{"compound": "Cu₂ScO₄ (copper scandium oxide)", "space_group": "No. 88", "method": "r2SCAN and PBEsol+U", "ωLO,max [cm⁻¹]": 644}
{"compound": "antiperovskite Sr₃BiN", "method": "r2SCAN and r2SCAN+rVV10", "ωLO,max [cm⁻¹]": 345}
{"compound": "Ca1 Cr1 La1 O6 Ti1", "space_group": "No. 7", "method": "r2SCAN+U and HSE06", "ωLO,max [cm⁻¹]": 766}
{"compound": "Ba2TbSbO6", "space_group": "Fm-3m", "method": "r²SCAN", "remark": "has imaginary modes", "ωLO,max [cm⁻¹]": 713}
{"compound": "YSc₅N₆ (yttrium scandium nitride)", "space_group": "No. 12", "method": "r²SCAN", "ωLO,max [cm⁻¹]": 647}
{"compound": "P1 Si1", "space_group": "No. 12", "method": "r2SCAN and r2SCAN+rVV10", "ωLO,max [cm⁻¹]": 547}
{"compound": "Ba₃LaScS₆ (barium lanthanum scandium sulfide)", "space_group": "No. 167", "method": "r2SCAN and r2SCAN+rVV10", "ωLO,max [cm⁻¹]": 336}
{"compound": "Ag₂GaAlSe₄ (silver gallium aluminum selenide)", "space_group": "No. 82", "method": "r2SCAN and r2SCAN+rVV10", "ωLO,max [cm⁻¹]": 373}